amorphous form of InGaZnO4, In atom (neighbours O at 2.09, 2.14, 2.22, 2.22, 2.37 and 2.42 Å; nearest metal Ga at 3.03 Å; 4.07 Å from the defect) at an O vacancy with one H 2.9 Å away (charge 0; as H on metal; the missing O was bonded to 3 In and 1 Ga; the metals nearest to the vacant site are In at 1.8 Å, In at 2.2 Å, Ga at 2.2 Å, In at 3.4 Å and In at 3.6 Å) / HSE06 on r2SCAN geometries (remark: not checked against measurements; a learned potential made the glass; it may ionize in a larger cell; this method's Ga and In couplings were 30 to 70% too small in two measured radicals; the isotropic part lacks core polarization; this form is never the stable one in HSE06) / Fermi contact term for ¹¹⁵In: 48.6 MHz / ¹¹⁵In hyperfine coupling tensor principal component (smallest in magnitude): 47.3 MHz / A_mid(¹¹⁵In) (hyperfine principal value of intermediate magnitude): 47.7 MHz / principal value of A(¹¹⁵In) with the largest magnitude: 50.9 MHz